DFT results

| formula | space group | case | experimental value | theory | remark | result |
|---|---|---|---|---|---|---|
| rock-salt lead(II) telluride | - | - | shear modulus = 22.6 GPa, Young's modulus = 54.1 GPa (rock salt, ultrasonic sound velocity), C11 = 105.3 GPa (altaite, 298 K), C12 = 7.7 GPa (300 K), C44 = 13.43 GPa (rock salt, 300 K), Poisson's ratio = 0.27 (cubic, polycrystal, 293 K, isotropic average from single-crystal data) | r2SCAN meta-GGA | - | VRH shear modulus G 26.60 GPa; E_VRH 66.33 GPa; elastic modulus C11 117.3 GPa; elastic modulus C12 6.85 GPa; elastic modulus C44 15.53 GPa; ν (Hill average) 0.247 |
| half-Heusler lithium zinc arsenide | - | - | - | GGA-PBEsol | - | VRH shear modulus G 43.90 GPa; E_VRH 106.0 GPa; elastic modulus C11 109.8 GPa; elastic modulus C12 35.69 GPa; elastic modulus C44 49.16 GPa; ν (Hill average) 0.207 |
| zircon-type LuVO4 | I41/amd | - | - | GGA-PBEsol | - | VRH shear modulus G 54.86 GPa; E_VRH 146.4 GPa; elastic modulus C11 268.2 GPa; elastic modulus C12 55.82 GPa; elastic modulus C13 92.89 GPa |
| rhombohedral potassium bismuth sulfide (KBiS2) | #166 | - | - | PET-OMAD-S (machine-learned potential) | - | VRH shear modulus G 24.37 GPa; E_VRH 60.70 GPa; elastic modulus C11 77.04 GPa; elastic modulus C12 21.08 GPa; elastic modulus C13 23.86 GPa; elastic modulus C33 66.34 GPa |
| tetragonal HgCdS2 | #115 | - | - | PET-OMAD-S (machine-learned potential) | - | VRH shear modulus G 15.75 GPa; E_VRH 43.41 GPa; highest Gamma-point phonon wavenumber of the calculated cell 277.2 cm-1; alloy formation enthalpy from the F-43m parent compounds HgS and CdS 2.921 meV/atom; ν (Hill average) 0.378; polycrystalline longitudinal sound velocity 3.581 km/s |
| ScAgSn | F-43m | - | - | PET-OMAD-S (machine-learned potential) | - | VRH shear modulus G 34.39 GPa; E_VRH 90.20 GPa; elastic modulus C11 109.3 GPa; elastic modulus C12 64.97 GPa; elastic modulus C44 46.13 GPa; ν (Hill average) 0.311 |
| TiWRuAg | P4mm | - | - | MACE-MPA-0 (machine-learned potential) | doubtful: it relaxed to a cell whose proportions differ from the given one's by over 8% | VRH shear modulus G 52.46 GPa; E_VRH 143.7 GPa; elastic modulus C11 247.0 GPa; elastic modulus C12 189.9 GPa; elastic modulus C13 162.4 GPa; elastic modulus C33 181.9 GPa |
| tetragonal Al2AsP | #115 | - | - | PET-OMAD-S (machine-learned potential) | - | VRH shear modulus G 38.55 GPa; E_VRH 98.92 GPa; highest Gamma-point phonon wavenumber of the calculated cell 409.0 cm-1; alloy formation enthalpy from the F-43m parent compounds AlAs and AlP 5.138 meV/atom; ν (Hill average) 0.283; polycrystalline longitudinal sound velocity 6.442 km/s |
| rock-salt SrS | Fm-3m | at 2 GPa | - | GGA-PBEsol | - | VRH shear modulus G 37.03 GPa; E_VRH 92.60 GPa; elastic modulus C11 144.4 GPa; elastic modulus C12 20.57 GPa; elastic modulus C44 25.90 GPa |
| cubic AgLi3 | #221 | - | - | PET-OMAD-S (machine-learned potential) | - | VRH shear modulus G 10.80 GPa; E_VRH 28.31 GPa; highest Gamma-point phonon wavenumber of the calculated cell 394.2 cm-1; ν (Hill average) 0.311; polycrystalline longitudinal sound velocity 3.469 km/s; transverse sound velocity v_t of the polycrystalline aggregate 1.819 km/s |
| monoclinic InAl2Cu3O6 | #12 | - | - | GGA-PBEsol | - | VRH shear modulus G 64.77 GPa; E_VRH 171.7 GPa; highest Gamma-point phonon wavenumber of the calculated cell 725.5 cm-1; alloy formation enthalpy from the R-3m parent compounds CuAlO2 and CuInO2 38.23 meV/atom; ν (Hill average) 0.325; polycrystalline longitudinal sound velocity 6.629 km/s |
| KI | Fm-3m | - | shear modulus = 6.21 GPa, Young's modulus = 14 GPa, C11 = 27.71 GPa (NaCl type, single crystal, 298 K, adiabatic), C12 = 4.3 GPa (adiabatic), C44 = 3.7 GPa (cubic, single crystal, 298 K) | PET-OMAD-S (machine-learned potential) | - | VRH shear modulus G 5.42 GPa; E_VRH 14.16 GPa; elastic modulus C11 27.89 GPa; elastic modulus C12 4.42 GPa; elastic modulus C44 3.04 GPa; highest Gamma-point phonon wavenumber of the calculated cell 100.7 cm-1 |